{"formula": "Hf3SnO8", "sg": "I-42m", "case": "+3.6% biaxial strain in the (001) plane, other dimensions held", "xc": "DFT-r2SCAN", "computed bandgap [eV]": 3.87}
{"formula": "Ta7Mo", "sg": "P4/mmm", "xc": "DFT-HSE06", "mean density of states in a window of roughly ±0.2 eV centred on EF [states/eV per atom]": 0.963}
{"formula": "KAgTe", "sg": "P-6m2", "xc": "DFT-r2SCAN", "crystal density [g/cm³]": 4.686, "mean distance to the closest neighbouring atom [angstrom]": 3.068, "lattice parameter along the a axis [angstrom]": 4.766, "c [angstrom]": 4.945, "avg. NN distance at the K site (12 neighbors) [angstrom]": 3.699}
{"formula": "YAuInAl4", "sg": "P4/mmm", "xc": "DFT-PBEsol", "mean density of states in a window of roughly ±0.2 eV centred on EF [states/eV per atom]": 0.329, "G_VRH [GPa]": 33.50, "Young's modulus E in the Hill approximation [GPa]": 88.60, "C11 [GPa]": 155.3, "C12 [GPa]": 38.09, "C13 [GPa]": 54.84}
{"formula": "BiN2F5", "sg": "Immm", "case": "+2.4% shear, axes [010] and [100]", "xc": "rVV10", "remark": "doubtful: the cell may not be fully relaxed; without LO-TO splitting", "ω_max(Γ) [cm-1]": 2318}
{"formula": "RuCu3", "sg": "Cmmm", "xc": "TPSS", "formation energy from the elements [eV per atom]": 0.17}
{"formula": "D03 Mn3Ga", "xc": "DFT (LDA)", "remark": "not the ground state; doubtful; without LO-TO splitting", "ω_max(Γ) [cm-1]": 280}
{"formula": "ScZrAu6", "sg": "P4/mmm", "case": "in the unit cell of ScZrRh6", "xc": "DFT-PBEsol", "ρ(300 K) [μΩ cm]": 41.3}